Calculated properties

rev-vdW-DF2//PBE0-D3(BJ) predicts that the gas-phase reaction SiI3N(CH3)2 → SiIN(CH3)2 + I2 (remark: the same calculation in ωB97M-V missed its lab check on main-group barriers; the saddle lies below the separated products) has an enthalpy barrier at 298 K for one step of 216.4 kJ/mol.

ωB97M(2)//ωB97M-V gives the gas-phase reaction Ru(acac)2(cod) + H2 → RuH(acac)(cod) + Hacac (acac: acetylacetonato, cod: 1,5-cyclooctadiene) (remark: not checked against measurements; oxidative addition wasn't searched) a one-step activation enthalpy at 298 K relative to the separated reactants of 98.0 kJ/mol.

CCSD(T)//PBE0-D3(BJ) predicts that the gas-phase reaction SiMe2Cl2 + H2O → SiMeCl2(OH) + CH4 (remark: not checked against measurements; the barrier from the reactants' complex may be much higher) has a one-step activation enthalpy at 298 K relative to the separated reactants of 195.5 kJ/mol.

PBE0-D3(BJ) gives the gas-phase reaction Si(NHEt)(OMe)3 → SiH(OMe)3 + HN=CHMe (remark: not checked against measurements) a one-step enthalpic barrier at 298 K of 307.0 kJ/mol and a ΔS‡ (298 K, 1 bar), one step of -17 J/(mol K).

ωB97M-V//PBE0-D3(BJ) predicts that the gas-phase reaction TeH(tBu) → Te + isobutane (remark: not checked against measurements; the products need a change of spin) has a one-step enthalpic barrier at 298 K of 161.8 kJ/mol, a Gibbs activation energy of the one-step reaction at 298 K and 1 bar of 162 kJ/mol, a Gibbs activation energy of the one-step reaction at 500 K and 1 bar of 162 kJ/mol and a Gibbs activation energy of the one-step reaction at 700 K and 1 bar of 163 kJ/mol.

CCSD(T)//ωB97X-D3(BJ) gives H + ReF6 → HF + ReF5 (abstraction, gas phase) (remark: the same calculation in ωB97M-V missed its lab check on activation energies; strong spin-orbit coupling is left out; its basis overbinds saddles with such heavy atoms, so the barrier is probably too low) a ΔH‡(298 K) relative to separated reactants on the triplet surface of 34.8 kJ/mol.

ωB97M-V//ωB97X-D3(BJ) gives the gas-phase protolysis SiF4 + HCOOH → SiF3OCHO + HF (remark: this method missed its lab check on activation energies; the saddle lies below the separated products) a 298 K activation enthalpy for the singlet channel measured from the separated-reactant asymptote of 43.1 kJ/mol.

ωB97M-V//ωB97X-D3(BJ) gives the abstraction reaction ZrCl4 + SiH3 → ZrCl3 + SiH3Cl in the gas phase (remark: this method missed its lab check on activation energies) an enthalpy of the doublet transition state relative to the separated reactants at 298 K of 11.2 kJ/mol.

r²SCAN-D4//PBE0-D3(BJ) predicts that the gas-phase reaction SbBr3 + H2O → SbBr2(OH) + HBr (remark: not checked against measurements; the saddle lies below the separated products; the barrier from the reactants' complex may be much higher) has a one-step activation enthalpy at 298 K relative to the separated reactants of 34.6 kJ/mol.

PBE0-D3(BJ)//ωB97X-D3(BJ) predicts that the gas-phase abstraction Ru(Me-amd)2(CO)2 + H → Ru(CH3NC(CH3)NCH2)(Me-amd)(CO)2 + H2 (Me-amd: N,N'-dimethylacetamidinate) (remark: the same calculation in ωB97M-V missed its lab check on activation energies) has an enthalpy of the doublet transition state relative to the separated reactants at 298 K of -10.3 kJ/mol.

ωB97M-V//PBE0-D3(BJ) predicts that the gas-phase reaction SiMe3(NEt2) + H2O → SiMe2(NEt2)(OH) + CH4 (remark: not checked against measurements; the barrier from the reactants' complex may be much higher) has a one-step activation enthalpy at 298 K relative to the separated reactants of 183.2 kJ/mol, a one-step Gibbs free energy barrier at 298 K and 1 bar relative to the separated reactants of 236 kJ/mol, a one-step Gibbs free energy barrier at 500 K and 1 bar relative to the separated reactants of 271 kJ/mol and a one-step Gibbs free energy barrier at 700 K and 1 bar relative to the separated reactants of 306 kJ/mol.

CCSD(T)//PBE0-D3(BJ) gives the gas-phase reaction Al(CH3CH(CH2)CH3)2F → Al(CH3CH(CH2)CH3)(CH3)F + CH3CHCH2 (remark: the same calculation in ωB97M-V missed its lab check on main-group barriers) an enthalpy barrier at 298 K for one step of 154.9 kJ/mol.

PBE0-D3(BJ) gives the gas-phase reaction Hf(NEtMe)4 + NH3 → Hf(NH2)(NEtMe)3 + HNEtMe (remark: not checked against measurements; the saddle lies below the separated products; the barrier from the reactants' complex may be much higher) a one-step activation enthalpy at 298 K relative to the separated reactants of 3.9 kJ/mol and an entropy change from separated reactants to the transition state of one step (298 K, 1 bar) of -166 J/(mol K).

ωB97M(2)//PBE0-D3(BJ) gives the gas-phase reaction Si(NHEt)(NMe2)3 → SiH(NMe2)3 + HN=CHMe (remark: not checked against measurements) a one-step enthalpic barrier at 298 K of 319.6 kJ/mol.

r²SCAN-D4//PBE0-D3(BJ) predicts that the gas-phase reaction Si(NMe2)3(OEt) → Si(NMe2)3(OH) + C2H4 (remark: not checked against measurements) has a one-step enthalpic barrier at 298 K of 248.6 kJ/mol.

r²SCAN-D4//PBE0-D3(BJ) gives the gas-phase reaction GaH3 → GaH + H2 (remark: not checked against measurements) a one-step enthalpic barrier at 298 K of 217.4 kJ/mol.

r²SCAN-D4//ωB97X-D3(BJ) gives the gas-phase silylation reaction AlF3 + SiH2Cl2 → Al(SiHCl2)F2 + HF (remark: not checked against measurements; the saddle lies below the separated products) a 298 K activation enthalpy for the singlet channel measured from the separated-reactant asymptote of 152.1 kJ/mol.

PBE0-D3(BJ)//ωB97X-D3(BJ) gives the gas-phase silylation Ru(acac)2(CO)2 + Si2H6 → Ru(SiH3)(acac)(CO)2 + SiH3OC(CH3)(CHC(CH3)(O)) (acac: acetylacetonate) (remark: not checked against measurements; part of the path wasn't followed, so the barrier may be higher; a far lower saddle may exist) a 298 K activation enthalpy for the singlet channel measured from the separated-reactant asymptote of 128.6 kJ/mol.

ωB97M-V//ωB97X-D3(BJ) gives the gas-phase reaction H2O + SiCl(OSiH3)3 → HCl + Si(OH)(OSiH3)3 (second reactant: a molecular model of a chloride; surface modeled: silica) (remark: not checked against measurements) a 298 K activation enthalpy for the singlet channel measured from the separated-reactant asymptote of 63.4 kJ/mol.

CCSD(T)//PBE0-D3(BJ) gives the gas-phase reaction Hf(vinyl)(OMe)3 → HfH(OMe)3 + C2H2 (remark: not checked against measurements) a one-step enthalpic barrier at 298 K of 203.9 kJ/mol.

PBE0-D3(BJ) predicts that the gas-phase reaction AsH3 + H2O → AsH2(OH) + H2 (remark: not checked against measurements; the barrier from the reactants' complex may be much higher) has a one-step activation enthalpy at 298 K relative to the separated reactants of 232.7 kJ/mol and an entropy change from separated reactants to the transition state of one step (298 K, 1 bar) of -133 J/(mol K).

PBE0-D3(BJ)//ωB97X-D3(BJ) gives the gas-phase reaction Mo(N(CH3)2)4 + SiH3NHSiH3 → Mo(N(SiH3)2)(N(CH3)2)3 + HN(CH3)2 (second reactant: a molecular model of an imide bridge; surface modeled: silicon nitride) (remark: not checked against measurements) a 298 K activation enthalpy for the singlet channel measured from the separated-reactant asymptote of 32.2 kJ/mol.

PW6B95-D3(BJ)//ωB97X-D3(BJ) predicts that the gas-phase reaction Hf(N(CH3)2)4 + cyclo[CH2SiH2CH2SiH2] → Hf(CH2SiH2CH2SiH2N(CH3)2)(N(CH3)2)3 (second reactant: a molecular model of a carbosilane ring of two Si; surface modeled: a low-k organosilicate) (remark: not checked against measurements; another of the model's groups binds in the highest saddle, which may lie too low) has a 298 K activation enthalpy for the singlet channel measured from the separated-reactant asymptote of 11.2 kJ/mol.

ωB97M-V//PBE0-D3(BJ) predicts that the gas-phase reaction Ti(MeCp)Et3 → Ti(MeCp)HEt2 + C2H4 (remark: not checked against measurements) has a one-step enthalpic barrier at 298 K of 127.7 kJ/mol, a Gibbs activation energy of the one-step reaction at 298 K and 1 bar of 132 kJ/mol, a Gibbs activation energy of the one-step reaction at 500 K and 1 bar of 135 kJ/mol and a Gibbs activation energy of the one-step reaction at 700 K and 1 bar of 137 kJ/mol.